Computed values

- Mg(SCN)2 (C2/m): DFT (r2SCAN) formation energy per atom -0.30 eV per atom